When a Si vacancy near the interface of SiO2 on 4H-SiC(11-20) (at a depth of 3.8 Å in the 4H-SiC from interface 2, site bound to 4 C) is calculated with hybrid DFT (HSE06) (remark: one site in one model; this method missed its lab check), the vertical transition level for charge -1 to -2 above the VBM of 4H-SiC is 2.70 eV, the Franck-Condon shift in the final state of the -1 → -2 charge transition is 0.40 eV, the vertical transition level for charge -2 to -1 above the VBM of 4H-SiC is 1.94 eV, the Franck-Condon shift in the final state of the -2 → -1 charge transition is 0.36 eV and the ΔQ = (Σ mi ΔR_i²)^½ between charge states -1 and -2 is 1.0 amu^½ Å.
We ran harmonic transition-state theory on optB88-vdW//rev-vdW-DF2 on the reaction Ir(CH2CHCHCH2)(Cp)* + O* → Ir(CH2CHCCH2)(Cp)* + OH* on Ir(211) (remark: the same calculation in rev-vdW-DF2 missed its lab check on barriers; the barrier may be far too high, as the path may not begin at the reactant's lowest pose) and found that its log10 of the forward reaction rate per site in s⁻¹ at unit coverages and 200 °C is -9.1, its log10 of the forward reaction rate per site in s⁻¹ at unit coverages and 300 °C is -5.1, its log10 of the forward reaction rate per site in s⁻¹ at unit coverages and 400 °C is -2.3 and its log10 of the site-normalized backward rate constant in s⁻¹ at unit coverages, 300 °C is -13.4.
We ran r2SCAN+rVV10 on an isolated slab with 8 metal-atom layers built from bulk P42/nmc HfO2 in the (100) orientation (both surfaces with 2 × (2 F in place of one O) per 37 Å² cell each, indexed to a 3.6 Å × 3.6 Å × 5.2 Å cell) (remark: not checked against measurements; it may have no barrier to the lower form; only metastable) and found that its σ_surf along the 5.16 Å cell vector (tension-positive convention) is -0.54 N/m, its surface stress f⊥ (perpendicular to the 5.16 Å cell edge, positive for tension) is 0.45 N/m and its absolute shear surface stress along the 5.16 Å lattice vector is 0.01 N/m.
When NH2/diamond(100)-(2×1) with one H on every dimer atom (not dissociated, surface concentration 0.99E14 cm-2) is calculated with rev-vdW-DF2//r2SCAN+rVV10 (remark: not checked against measurements), the adsorption energy (negative if bound) is -0.19 eV.
When an extra Ga atom in amorphous sp²-bonded BN (charge +1, Fermi level at mid-gap, mean over cells' lowest sites) is calculated with r2SCAN+rVV10 on r2SCAN geometries (remark: not checked against measurements; the glass is a bond-switching model; the glass settled further in some cells), the dissolution energy relative to bulk Ga is -0.20 eV and the formation energy with μ_Ga set to the energy of an isolated Ga atom is -3.23 eV.
We ran transition-state theory on optB88-vdW//r2SCAN+rVV10 on aniline adsorbed on H/Ru(0001) (θ = 1 ML, fcc hollows) (at a gas pressure of 10 Pa, in a 1.01 nm² simulation cell) (remark: not checked against measurements) and found that its lg θeq for molecular adsorption at 250 °C, with no reactions considered is -5.4.
We ran r2SCAN on r2SCAN+rVV10 geometries on a C atom (in C10H14IrO4; bonded to O and 2 C; one of 4 alike) of the adsorbed product of the step N-H* + Ir(acac)3 → N-Ir(acac)2* + Hacac on (0001)-oriented β-Si3N4 with surface concentrations of 6.0 × 10¹⁴ NH2/cm² and 6.0 × 10¹⁴ NH/cm² (adsorption density 0.67 nm⁻²) (remark: the product may have lower forms; less sure, as electrons probably drifted into a level that the hole pulls down) and found that its Bader charge of C with the core hole (hole charge included) is -0.39 e and its Bader electrons gained by the adsorbate upon core-hole creation (overestimates the charge transfer) is 0.31.
We ran r2SCAN+rVV10 on the reaction Si-H* + Si2Cl6 → Si-Si(SiCl3)Cl2* + HCl (ligand exchange on a hydrogen-ended surface; SiCl3 = trichlorosilyl) on 2×1-reconstructed Si(100) with each dimer atom terminated by one H (cell cross-section 1.18 nm² parallel to the surface) (remark: not checked against measurements) and found that its activation barrier relative to the adsorbed state is 1.88 eV, its transition state energy with respect to the isolated reactants is 1.42 eV, its reverse reaction barrier relative to the adsorbed product state is 1.03 eV and its overall energy barrier including desorption (largest rise from any state to a later one) is 1.88 eV.
We ran transition-state theory on r2SCAN+rVV10 on the etch step *NbBr3 + *Br → NbBr4(g) (the Nb is an adatom, and takes Br from the terrace) on Nb(110) whose terrace holds 0.8 Br atoms per nm² (simulation cell with a 1.23 nm² cross-section parallel to the surface) (remark: not checked against measurements; the products lie above the transition state; the saddle may be that of another motion) and found that its log10 of the rate constant for crossing the barrier (in s⁻¹) at 25 °C is 4.0, its log10 of the rate constant for crossing the barrier (in s⁻¹) at 250 °C is 7.6 and its log10 of the rate constant for crossing the barrier (in s⁻¹) at 600 °C is 9.5.
We ran RPBE//rev-vdW-DF2 on Si2H6(ads) on the mixed Mo–Si termination of tetragonal MoSi2(110) (remark: the same calculation in rev-vdW-DF2 missed its lab check; an adsorbate has partly split) and found that its adsorption energy E_ads (negative = bound) is -1.16 eV and its formation energy (reference species: SiH4(g), H2(g)) is -1.04 eV.
When an O atom (of a hydroxyl; neighbours Zn at 2.05 Å (which has 4 O), Zn at 2.09 Å (4 O), Zn at 2.13 Å (5 O); H at 0.968 Å; 0.97 Å from the defect) at interstitial H (charge +1; as a hydroxyl; nearest metals Zn at 2.3 Å, Zn at 2.4 Å, Zn at 2.5 Å, Zn at 2.6 Å and Zn at 2.7 Å) in amorphous indium zinc oxide with an atomic In:Zn ratio of 1:3 is calculated with LAK on r2SCAN geometries (remark: such values missed their lab check; a learned potential made the glass), the ¹⁷O quadrupole coupling C_Q (eQV_zz/h) is -6.59 MHz and the asymmetry parameter of the nuclear quadrupole interaction is 0.31.
When a C atom (bonded to 2 H, and to 2 Ni and Al of the surface) of intact adsorbed CH2 on bare NiAl(110) (coverage 1.08 per nm²) is calculated with r2SCAN ΔSCF on r2SCAN+rVV10 geometries (remark: its lab check passed, but had no case like this), the C 1s core-level binding energy (CLBE, Fermi-level reference, aligned to one measured peak) is 283.00 eV.
We ran DFT (PBEsol) on the band of the Ge-H stretch of GeH bonded to three Ge (5 modes per cell) at the reacting site before the step Ge-H* + Hf(NEtMe)4 → Ge-Hf(NEtMe)3* + HNEtMe on Ge(100)-(2×1) with the dangling bond of each dimer atom saturated by H (cell covering 1.3 square nanometres) and found that its mean bond length ⟨r⟩ of the stretching bonds is 1.550 Å.
We ran HSE06-D3(BJ)//r2SCAN+rVV10 with a ωB97M-V cluster correction on the reaction SiH3CH3(g) → SiH2CH3* + H* (dissociative adsorption; SiH2CH3 goes to the Ge atom and H to the Si atom) at two bonded surface atoms (bare Si and bare Ge) on otherwise H-covered Si(110) (1.25 nm² cell) (remark: r2SCAN+rVV10 missed its lab check on barriers) and found that its activation barrier relative to the adsorbed state is 0.60 eV, its transition state energy with respect to the isolated reactants is 0.03 eV, its activation energy of the reverse reaction is 2.22 eV and its overall energy barrier (largest rise from any state to a later one) is 0.60 eV.
When the reaction IrCl3* + SiCl3* → IrCl2* + SiCl4* on Si-terminated IrSi(011) (axes b < a < c) is calculated with harmonic transition-state theory on RPBE//rev-vdW-DF2 (remark: the barrier may be far too high, as the path may not begin at the reactant's lowest pose; the path may not begin at the reactant's pose; further bonds break past the saddle), the log10 of the site-normalized backward rate constant in s⁻¹ at unit coverages, 300 °C is -1.1.
When SiCl2N(C(CH3)(NCH(CH3)2))(CH(CH3)2)* → iPr-amd* + SiCl2* on the Co/Si-terminated CoSi2(110) surface (iPr-amd: N,N'-diisopropylacetamidinate) is calculated with rev-vdW-DF2 (remark: this method missed its lab check), the activation barrier relative to the adsorbed reactant is 0.35 eV.
We ran detailed balance with unit sticking on optB88-vdW//rev-vdW-DF2 on CH3CHCH2 adsorbed on Si-terminated NbSi2(10-12) (remark: the same calculation in rev-vdW-DF2 missed its lab check on binding energies) and found that its log₁₀ of the desorption rate coefficient in s⁻¹ at 200 °C is 7.3, its log₁₀ of the desorption rate coefficient in s⁻¹ at 300 °C is 9.1 and its log₁₀ of the desorption rate coefficient in s⁻¹ at 400 °C is 10.4.
We ran LDA on PBEsol geometries on randomly placed interstitial O atoms in Cu in Fm-3m (2.9 per 100 lattice sites) and found that its density of states at the Fermi level is 0.30 states/(eV atom).
When the band of the S-H stretch of SH2 bonded to Zn (the 5th highest in wavenumber of 6 such; one mode per cell) on zinc-blende ZnS(110) with 1 ML of H2S (one per surface Zn), one-third dissociated into SH and H (cell covering 1.2 square nanometres) is calculated with DFT (PBEsol) (remark: not checked against measurements), the absolute IR intensity A per cell (E-field perpendicular to the surface) is 37 km/mol.
We ran DFT (r2SCAN) on F_i at the core of the mixed threading dislocation with b = 1/3⟨11-23⟩ in gallium nitride in P63mc, #186 (1/3⟨11-23⟩ dislocation on (1-100), line parallel to [0001], energetically preferred core among those found, defect–defect distance along the line 10.4 Å) and found that its shortest interatomic distance from F in the bulk crystal (charge state -1) is 1.97 Å and its Löwdin charge of F in the bulk, charge state -1 is -0.44 e.
When oxygen vacancy in amorphous indium–zinc oxide (In:Zn atomic ratio 2:1) (averaged over samples, EF at the CBM, relative to ½O2) is calculated with DD-PBE0 (remark: a learned potential made the glass; not checked against measurements), the sum of the lowest formation energy and the long-range migration barrier, charge +2 is 2.95 eV.
We ran DFT (r2SCAN) on amorphous Ga2O3 (remark: a learned potential made the glass) and found that its share of linked metal-oxygen polyhedra that share a corner is 85 %, its share of linked metal-oxygen polyhedra that share an edge is 15 % and its share of linked metal-oxygen polyhedra that share a face is 0 %.
We ran DFT (r2SCAN) on a single N-for-O substitution in a low-density model of amorphous InGaZnO4 at 4.75 g/cm³ (charge state q = 0, N with one Zn neighbor at 2.03 Å and In neighbors at 2.14 and 2.18 Å) (remark: a learned potential made the glass) and found that its net Bader charge of that nitrogen atom is -1.05 e.
We ran RPBE on rescaled rev-vdW-DF2 geometries on Sb in place of one Rh atom 2.3 Å below the Al/Rh-terminated RhAl(110) surface (remark: the same calculation in rev-vdW-DF2 missed its lab check on pure metals; metastable, as a structure with a displaced host atom lies over 1 eV lower) and found that its substitution energy E_sub with SbH3 gas minus 3/2 H2 as the Sb reservoir and solid Rh as the Rh reservoir is 2.83 eV and its energy of segregation from the corresponding site 4.3 Å deep to this site (negative if favorable) is -1.06 eV.
We ran DFT (r2SCAN) on a Ta monovacancy in tantalum disilicide in P6222, #180 (remark: not checked against measurements; a lower path may exist) and found that its migration volume ΔVm along [001] is 8.1 Å3, its effective attempt frequency from the Vineyard formula, c direction is 680 THz and its unstable-mode frequency (magnitude) at the saddle point for diffusion along [001] is 3.0 THz.
When the gas-phase dissociative electron attachment e⁻ + GeCl3(dmp) → GeCl3 + dmp⁻ (dmp: 3-dimethylaminopropyl) is calculated with PBE0-D3(BJ)//ωB97X-D3(BJ) (remark: not checked against measurements), the thermodynamic threshold (T = 0 K) is 3.39 eV.
We ran RPBE on r2SCAN+rVV10 geometries on a short-circuited W(110)/Hf0.5Zr0.5O2(001)/W(110) capacitor with a polar Pca2_1 film (8 cation layers thick, ordered alloy, bcc W strained to match the film, abrupt interfaces, single domain, polarization relative to cubic fluorite, 1/2 extra H per outermost cation at the top interface, P pointing away from that interface) (remark: not checked against measurements) and found that its E⊥ in the film (normal to the film plane, negative if opposing P) is 0.4 MV/cm.
When benzaldehyde adsorbed on amorphous SiO2 with 4.1 OH per nm² (1.45 nm² cell) is calculated with transition-state theory on optB88-vdW//r2SCAN+rVV10 (remark: not checked against measurements; one patch of a glass that a learned potential made; the slab has a lower form), the Arrhenius activation energy for molecular desorption (250 °C) is 1.41 eV, the log10 k_des (k_des in s⁻¹) for desorption of the intact molecule at 150 °C is 1.6, the log10 k_des (k_des in s⁻¹) for desorption of the intact molecule at 250 °C is 4.9, the log10 k_des (k_des in s⁻¹) for desorption of the intact molecule at 350 °C is 7.1 and the log10 k_des (k_des in s⁻¹) for desorption of the intact molecule at 450 °C is 8.6.
We ran optB88-vdW//rev-vdW-DF2 on the reaction Ni(CO)* → Ni* + CO* on Ni(111) (remark: the same calculation in rev-vdW-DF2 missed its lab check; the saddle has no imaginary mode on a rigid slab) and found that its activation barrier relative to the adsorbed reactant is 0.06 eV.
We ran HSE06 ΔSCF on r2SCAN+rVV10 geometries on a surface Al atom (bonded to 3 O, and to N of the adsorbate; 0.3 Å above the adsorbate-free surface's top heavy atom) beside intact adsorbed NH3 on pristine (0001) facet of α-phase Al2O3 (adsorption density 0.73 nm⁻²) and found that its binding energy offset of the aluminum 2p3/2 photoemission peak from the substrate's own peak is -0.21 eV.
When Ce-doped polar orthorhombic HfO2 (Pca2₁) with Ce on 6.25% of cation sites (-1% biaxial strain relative to the polar phase's (001) plane, lowest-energy orientation for this phase, one Hf30Ce2O64 SQS cell) is calculated with HSE06 on r2SCAN+rVV10 geometries (remark: not checked against measurements), the computed electronic band gap (counting any defect levels) is 4.09 eV.
When cleavage of the YCl2(AsH3)–Cl bond in gas-phase YCl3(AsH3) is calculated with B2GP-PLYP-D3(BJ)//ωB97X-D3(BJ) (remark: not checked against measurements), the bond dissociation energy at 0 K is 5.74 eV.